HSE06 predicts that S1 Se5 W2 Zr1 (space group P3m1) (remark: doubtful: it includes the strain energy of another functional's geometry) has an enthalpy of formation of -0.67 eV/atom.
LDA gives Ga3BP4 (space group Pmm2) an enthalpy of formation of -0.32 eV/atom.
PBEsol predicts that Al3 As1 Ga5 Sb7 (space group Pm) has an enthalpy of formation of -0.13 eV/atom.
SCAN+rVV10 predicts that Al3 As3 S2 Se1 Si3 (space group P31m) has an enthalpy of formation of -0.54 eV/atom.
HSE06 gives Ta3W6NbNi2 (space group Immm) an enthalpy of formation of 0.12 eV/atom.
AM05 predicts that Li2IrIn (space group F-43m) has an enthalpy of formation of -0.21 eV/atom.
LAK gives YAlO2S (space group P4mm) an enthalpy of formation of -3.09 eV/atom.
r2SCAN predicts that C1 F1 O3 Rb2 Tl1 (space group P2_1/m) has an enthalpy of formation of -1.90 eV/atom.
r²SCAN+D3(BJ)-ATM gives Au1 Cl2 I1 K1 Rb3 (space group Pm) an enthalpy of formation of -1.66 eV/atom.
PBEsol predicts that Cs2 H4 Pd1 (space group I4/mmm) has an enthalpy of formation of -0.32 eV/atom.
Experimentally, Ni1 Ti1 (B2, Pm-3m) has a formation enthalpy of -68 kJ/mol, or -0.35 eV/atom. HSE06 predicts that Ni1 Ti1 (space group P4/nmm) has an enthalpy of formation of -0.26 eV/atom.
HSE06 gives Al1 B2 In1 P4 (space group Pmm2) an enthalpy of formation of -0.16 eV/atom.
PBEsol gives Ru1 Y1 (space group P6_3/mmc) an enthalpy of formation of -0.19 eV/atom.
SevenNet-l3i5 (machine-learned potential) predicts that Pd6In3Tl2Ga (space group Cmmm) has an enthalpy of formation of -0.38 eV/atom.
PET-MAD-S 1.6 (machine-learned potential) predicts that Ag1 Ga1 Pt1 Zn1 (space group P4mm) has an enthalpy of formation of -0.15 eV/atom.
HSE06 gives In2Al2As3Bi (space group R3m) an enthalpy of formation of -0.32 eV/atom.
In the lab, NbN (phase not stated) shows a formation enthalpy of -237.7 kJ/mol (298 K). HSE06 predicts that δ′-NbN (remark: doubtful: it includes the strain energy of another functional's geometry) has an enthalpy of formation of -1.26 eV/atom.
PBEsol gives Cr1 Rb1 S1 Te1 (space group Cm) an enthalpy of formation of -0.64 eV/atom.
PBEsol predicts that Bi1 O4 Ta1 (space group Cmc2_1) has an enthalpy of formation of -2.27 eV/atom.
optB86b-vdW predicts that Pt7 Zn1 (space group Fm-3m) has an enthalpy of formation of -0.19 eV/atom.
PBEsol gives TbFe2B2 (space group I4/mmm) an enthalpy of formation of -0.50 eV/atom.
PET-MAD-S 1.6 (machine-learned potential) gives Hg2 S1 Se2 Zn1 (space group P3m1) an enthalpy of formation of -0.44 eV/atom.
r2SCAN gives Au1 Ca4 Ga1 (space group P4/mmm) an enthalpy of formation of -0.47 eV/atom.
BEEF-vdW predicts that I1 N3 Sr1 (space group P2_1/m) has an enthalpy of formation of -0.67 eV/atom.
PBEsol gives N6 Nb2 Ti1 Zr3 (space group P-6m2) an enthalpy of formation of -1.65 eV/atom.
r2SCAN predicts that Al4 Pt1 Si1 (space group P4/mmm) has an enthalpy of formation of -0.51 eV/atom.
LDA gives In1 N3 Sc1 Y1 (space group Imm2) (remark: doubtful: it includes the strain energy of another functional's geometry) an enthalpy of formation of -1.41 eV/atom.
vdW-DF-cx gives S4 W1 Zr1 (space group P-6m2) an enthalpy of formation of -1.23 eV/atom.
PBEsol predicts that As1 Ba1 H1 Zn1 (space group P3m1) has an enthalpy of formation of -0.75 eV/atom.
OFR2 gives Mg3 Nb2 O8 (space group R-3m) an enthalpy of formation of -2.77 eV/atom.
r2SCAN gives In2 Mg1 Se4 (space group I-42m) an enthalpy of formation of -0.92 eV/atom.
PBEsol gives Al2 As2 Sr1 (space group P6_3/mmc) an enthalpy of formation of -0.65 eV/atom.